lithium nickel germanide (LiNi3Ge) in Cmcm, No. 63 by r2SCAN → width of hyperbolic range 0.00 eV, mean interband ε2 from 800 to 2500 nm 34
Ni5PdCu6 in Immm by r2SCAN → states at the Fermi level per eV per atom of its element (Ni 3d) 1.16, states at the Fermi level per eV per atom of its element (Pd 4d) 0.30, states at the Fermi level per eV per atom of its element (Cu 3d) 0.24
Ru2TaSn in I4/mmm by r2SCAN → absorption of a small sphere in water (400 to 700 nm) 5.4 μm²/μm³, absorption of a small sphere in water (700 to 1350 nm) 3.8 μm²/μm³
barium calcium tin bromide (BaCaSnBr6) in P42nm, No. 102 by r2SCAN+rVV10 → mean Bader charge (Ba) 1.58 e, mean Bader charge (Ca) 1.57 e, mean Bader charge (Sn) 1.24 e, mean Bader charge (Br) -0.73 e
intermetallic CaSc5In6 in Immm, No. 71 by r2SCAN → mean Bader charge (Ca) 1.25 e, mean Bader charge (Sc) 1.34 e, mean Bader charge (In) -1.32 e
yttrium platinum fluoride (YPtF7) in P21/c, No. 14 by r2SCAN + spin-orbit coupling → valence spin splitting 0.00 meV, valence spin splitting coefficient α 0.00 eV Å, conduction spin splitting 0.00 meV, conduction spin splitting coefficient α 0.00 eV Å
hafnium rhodium carbide (Hf3RhC) in Cmcm, No. 63 by r2SCAN (remark: metallic, and in good metals electrons carry most of the heat) → bulk over shear modulus 2.62, longitudinal sound speed 4.51 km/s, transverse sound speed 2.27 km/s, mean sound speed 2.54 km/s, Debye temperature 296 K, minimum lattice thermal conductivity 0.77 W/(m K)
CaGe2S4 in Pnma, No. 62 by r2SCAN → elastic constant (C44) 23.5 GPa, elastic constant (C55) 23.3 GPa, elastic constant (C66) 16.0 GPa
intermetallic Sc2PtSn in P21/m, No. 11 by r2SCAN → shear modulus 48.9 GPa, Young's modulus 127 GPa, Poisson ratio 0.29, density 8.06 g/cm³, hydrostatic bulk modulus 99.7 GPa, universal anisotropy index 0.94
monoclinic Mo2BaTeO9 by HSE06 → calculated least direct gap 4.17 eV, calculated band gap with spin-orbit coupling 4.07 eV, calculated least direct gap with spin-orbit coupling 4.14 eV
intermetallic MgPd2Zn3 in C2/m, No. 12 by r2SCAN → mean Bader charge (Mg) 1.59 e, mean Bader charge (Pd) -1.02 e, mean Bader charge (Zn) 0.15 e
Sc2Se in Cmcm by r2SCAN → formation energy -1.16 eV/atom